DFT results

- Mg5Se6Zn in R3: LDA average electron effective mass 0.15 m_e
- GeN2OSi in Cc, +3% biaxial strain in the (010) plane: LDA average electron effective mass 0.45 m_e
- Mg2O3Zn in C2/m, -1% biaxial strain in the (010) plane: PBE average electron effective mass 0.29 m_e
- H2CdGeO4 in Pm, -1% biaxial strain in the (001) plane: PBEsol average electron effective mass 0.26 m_e
- GaNbO6Pb2 in P4/mmm, +0.5% biaxial strain in the (100) plane: PBEsol (remark: doubtful) average electron effective mass 0.41 m_e
- MoTe4W in P-3m1, +1.5% biaxial strain in the (0001) plane, other dimensions held: rev-vdW-DF2 (remark: doubtful) average electron effective mass 0.54 m_e
- Al4As3O16P in I-4: PBE average electron effective mass 0.66 m_e
- Ba2Hf2O5S in I4/mmm, -1.5% uniaxial strain along [110]: PBE average electron effective mass 0.43 m_e
- In3O6Sc in R3, +1% uniaxial strain along [11-20]: LDA average electron effective mass 0.28 m_e
- InN2Sc in R-3m: mBJ average electron effective mass 0.87 m_e
- Rb6BiAs in P4/mmm, at 3 GPa: PBE+D3 average electron effective mass 0.13 m_e
- Ga4Se3Te in P3m1, +2.25% shear strain between [1-100] and [0001]: LDA (remark: doubtful: the gap is so narrow that the bands may be inverted) average electron effective mass 0.06 m_e
- In2GaYN4 in Pm: GLLB-SC average electron effective mass 0.16 m_e
- C7GeSi4 in P-6, +2.25% shear strain between [11-20] and [1-100]: PBE+D3 (remark: doubtful: the gap is so narrow that the bands may be inverted) average electron effective mass 0.07 m_e
- Li2NbO6Ta in R3, at 6 GPa: PBEsol (remark: doubtful: the result may have an error that comes from the set-up or the analysis) average electron effective mass 1.35 m_e
- OZn in F-43m: LDA (VWN) average electron effective mass 0.12 m_e; vs experimental value: OZn (wurtzite, P63mc): electron mass 0.28 m_e (isotropic)
- Ca5CdO6 in Cm, -1.5% uniaxial strain along [100]: PBE average electron effective mass 0.43 m_e
- CaFCl in P4/nmm: optB88-vdW average electron effective mass 0.77 m_e
- GeMg2N4Si in Pc, -2% uniaxial strain along [100]: rSCAN average electron effective mass 0.32 m_e
- HfO8TiZr2 in P-42m: PBE (remark: doubtful) average electron effective mass 1.91 m_e
- SSe2Zn3 in P3m1, +0.5% uniaxial strain along [1-100]: LDA average electron effective mass 0.11 m_e
- HfO4Zr in P-4m2, at 3 GPa: PBE average electron effective mass 0.86 m_e
- HORb in Cmcm, +1% biaxial strain in the (001) plane: PBE average electron effective mass 0.48 m_e
- WO3 in Pm-3m, -1.5% uniaxial strain along [001]: vdW-DF-cx (remark: doubtful) average electron effective mass 0.22 m_e; vs experimental value: unstrained WO3 (P21/c): electron mass 0.9 m_e (298 K, approximate value)
- O9Pb3SnTi2 in P4mm: r²SCAN (remark: doubtful: it relaxed to a cell whose proportions differ from the given one's by over 8%) average electron effective mass 0.59 m_e
- Si5Sn3 in P-43m: PBE average electron effective mass 0.17 m_e
- HfLaO6RbZr in Cm, +1.5% shear strain between [010] and [001]: PBE (remark: doubtful) average electron effective mass 0.80 m_e
- monoclinic Ge2In2O7, +3.6% biaxial strain in the (010) plane, other dimensions held: PBE+D3 average electron effective mass 0.18 m_e
- ZrSSe, sheet, +0.8% biaxial strain in its plane: WC+SOC average electron effective mass 0.43 m_e
- BaCu2IP in I4mm: PW91 (remark: doubtful: the gap is so narrow that the bands may be inverted) average electron effective mass 0.31 m_e
- tetragonal O2Zr: PBEsol average electron effective mass 0.76 m_e
- Cd4HgTe6Zn in Pm, +1.5% uniaxial strain along [010]: r2SCAN+D3(BJ) average electron effective mass 0.07 m_e